Simulation summary

Compound; Symmetry; Case; Theory; Remark; Result; experimental value
CrF3; R-3c; -; PBE; -; highest spin magnetic moment among all atomic sites 2.828 Bohr magnetons; ordered moment = 3 μB (rhombohedral VF3 type, for Cr, neutron diffraction)
IrAl3(111); Pm-3m; 6.7 Å film; r2SCAN; -; calculated band gap 0.00 eV; -
Mo4Ag; Fmmm; (010) surface, 4.4 Å film; PET-OMat-S (machine-learned potential); -; γ_surf 1.99 J/m^2; -
Mg2SnZnO4(110); I4mm; 10.9 Å film; PBEsol; -; EA 2.91 eV; -
HfSi2; C2/c; substitutional Ge impurity at the Si site (Ge_{Si}) (next to 4 Hf and 4 Si), 1 in 20; r2SCAN; -; density of electronic states g(E) within roughly 0.4 eV on either side of the Fermi level 0.229 states/eV per atom; -
SbTiNbO6; P-1; substitutional N impurity at the O site (N_{O}) (site 4 of 6), 8.33% N; r2SCAN; doubtful; highest spin magnetic moment among all atomic sites 0.574 Bohr magnetons; -
In5AlAs6; Cm; -; LDA; doubtful: it includes the strain energy of another functional's geometry; enthalpy of formation -0.22 eV/atom; -
Cd4Zn2TeS5; C2; -; PBEsol; -; enthalpy of formation -0.62 eV/atom; -
CsCl-type LiPd(110); -; 4.2 Å film; revPBE; -; work function Φ 3.76 eV; -
W2TiMoO8; Cm; substitutional N impurity at the O site (N_{O}) (site 6 of 8), 4.17% N; PBEsol; -; density of electronic states g(E) within roughly 0.4 eV on either side of the Fermi level 0.225 states/eV per atom; -
GaScAl2B2N6; Cm; -; vdW-DF-cx; doubtful; harmonic mean of the directional hole effective masses 1.422 m_0; -
HfZrN; Cmmm; (100) surface, 3.7 Å film; SevenNet-0 (machine-learned potential); -; γ_surf 1.88 J/m^2; -
Zn2AsBr(11-20); R3m; 8.1 Å film; PBE+D3; -; IP 5.23 eV; -
InGa3Te2Se2; P3m1; neutral Ga interstitial, 32-atom cell, from the pure elements; r2SCAN+D3(BJ)-ATM; doubtful: it includes the strain energy of another functional's geometry; formation enthalpy 1.80 eV; -
chalcopyrite MgSiAs2; I-42d; (110) surface, 10.5 Å film; r2SCAN+rVV10; -; IP 5.42 eV; -
BaSrPrSbO6; F-43m; -; revTPSS; doubtful: the cells may be in different spin or electronic states, so their differences needn't come from the stated change; "density of electronic states g(E) within roughly 0.4 eV on either side of the Fermi level 0.385 states/eV per atom; spin polarisation near the Fermi level 99.64 %; highest spin magnetic moment among all atomic sites 1.822 Bohr magnetons"; -
Nb2CN(010); Pmmn; 8.8 Å film; PBE; doubtful; density of electronic states g(E) within roughly 0.2 eV on either side of the Fermi level 0.365 states/eV per atom; -
B2 MgSc; Pm-3m; Li substituting for Mg, 1 in 16; r2SCAN; -; "a-axis length 3.594 Å; ⟨d_NN⟩ (dopant site, 8-fold coordination) 3.074 Å; lattice volume change on a per-atom basis -0.347 %"; -
Cu2Al3; P-3m1; substitutional Hg impurity at the Al site (Hg_{Al}) (11-fold site), under +1.6% of biaxial strain in the (0001) plane, 1 in 27; r2SCAN; -; density of electronic states g(E) within roughly 0.4 eV on either side of the Fermi level 0.251 states/eV per atom; -
ordered Si1.5Ge0.5C; I-4m2; -; PBEsol; -; average volume per atom 13.2 Å3/atom; -
B3N2P; P3m1; -; PET-OMat-S (machine-learned potential); without LO-TO splitting; highest optical phonon frequency at Γ 1031 1/cm; -
Al2AsBi(11-20); P3m1; 6.4 Å film; AM05; -; EA 4.19 eV; -
zinc-blende GaP; F-43m; (110) surface, 3.8 Å film; rSCAN; -; EA 3.74 eV; electron affinity = 3.45 eV (single crystal, (110) face, cleaved surface, approximate preliminary value, photoemission)
ZnSnN2(11-20); P3m1; 3.4 Å film; RPBE; -; IP 5.15 eV; -